| Formula | Space group | Case | Method | Result |
|---|---|---|---|---|
| MgCu2GeTe4 | I-42m, no. 121 | Pb-on-Cu substitution, 1 in 10 | r²SCAN | lattice constant a 6.228 Å; lattice constant c 12.19 Å; mean distance from the doped site to its 4 nearest neighbours 3.094 Å; change in volume per atom 3.907 % |
| kesterite Cu2ZnSnS4 | - | Se-on-Sn substitution, 1 in 5 | HSE06 | lattice constant a 5.455 Å; lattice constant c 10.86 Å; mean distance from the doped site to its 4 nearest neighbours 2.439 Å; change in volume per atom -0.157 % |
| ordered Cd0.75Hg0.25Se0.5Te0.5 | Cmm2, no. 35 | As-on-Te substitution, 1 in 8 | r²SCAN | lattice constant a 8.901 Å; lattice constant b 8.901 Å; lattice constant c 6.374 Å; mean distance from the doped site to its 4 nearest neighbours 2.586 Å; change in volume per atom -1.547 % |
| GeTe2 | I-42d | In substituting for Ge, 25% In | PBEsol | lattice constant a 5.755 Å; lattice constant c 11.56 Å; mean distance from the doped site to its 4 nearest neighbours 2.791 Å; change in volume per atom 0.132 % |
| SrNbNO2 | P4mm, no. 99 | Y-on-Sr substitution, 1 in 8 | r²SCAN | lattice constant a 3.928 Å; lattice constant c 4.511 Å; mean distance from the doped site to its 8 nearest neighbours 2.540 Å; change in volume per atom -0.873 % |
| La-Y-Ag compound LaY3Ag2 | P4/mmm, no. 123 | - | r²SCAN | lattice constant a 3.629 Å; lattice constant c 12.66 Å |
| titanium molybdenum nitride (TiMo7N8) | P-6m2, no. 187 | C-on-N substitution (site 4 of 4), 3.12% C | r²SCAN | lattice constant a 2.849 Å; lattice constant c 22.69 Å; mean distance from the doped site to its 6 nearest neighbours 2.136 Å; change in volume per atom 0.261 % |
| silver chromium titanium sulfide (AgCrTiS4) | P2/m, no. 10 | Cd-on-Cr substitution, 1 in 4 | r²SCAN | lattice constant a 6.086 Å; lattice constant b 3.525 Å; lattice constant c 12.61 Å; mean distance from the doped site to its 6 nearest neighbours 2.601 Å; change in volume per atom 2.070 % |
| B2 FeSi | - | As-on-Fe substitution, 1 in 16 | r²SCAN | lattice constant a 2.759 Å; mean distance from the doped site to its 8 nearest neighbours 2.504 Å; change in volume per atom 3.515 % |
| ordered ZrSb0.5As0.25P0.25 | P-3m1, no. 164 | - | r²SCAN | lattice constant a 3.887 Å; lattice constant c 13.36 Å |
| In6Al5GeP10Sb2 | P3m1, no. 156 | middle pair | r²SCAN | lattice constant a 8.210 Å; lattice constant c 20.20 Å; shortest distance between the two Ge atoms 5.632 Å |
| La-Rh-Zn compound La2Rh3Zn | P6_3/mmc, no. 194 | - | r²SCAN | lattice constant a 5.650 Å; lattice constant c 8.226 Å; density 9.519 g/cm³; mean distance to the nearest neighbour 2.751 Å; shortest distance between two atoms 2.611 Å |
| Cd3Hg3SeTe5 | P1, no. 1 | - | r²SCAN | lattice constant a 4.614 Å; lattice constant b 7.949 Å; lattice constant c 12.14 Å |
| Pt2Si3 | P63/mmc | Au substituting for Pt, 1 in 16 | r²SCAN | lattice constant a 3.923 Å; lattice constant c 12.01 Å; mean distance from the doped site to its 8 nearest neighbours 2.611 Å; change in volume per atom 0.664 % |
| In3B3P5As | P3m1 | Al substituting for In (site 2 of 3), 1 in 9 | r²SCAN | lattice constant a 3.667 Å; lattice constant c 18.91 Å; mean distance from the doped site to its 4 nearest neighbours 2.311 Å; change in volume per atom -1.398 % |
| ordered Ge0.5625Si0.4375 | P3m1, no. 156 | Sb-on-Ge substitution (site 6 of 9), 1 in 27 | r²SCAN | lattice constant a 3.943 Å; lattice constant c 25.83 Å; mean distance from the doped site to its 4 nearest neighbours 2.600 Å; change in volume per atom 1.174 % |